FeSe2 in Pa-3 | PET-OMat-S (machine-learned potential) (remark: doubtful: it includes the strain energy of another functional's geometry) | E − E(Pnnm) 26.89 meV per atom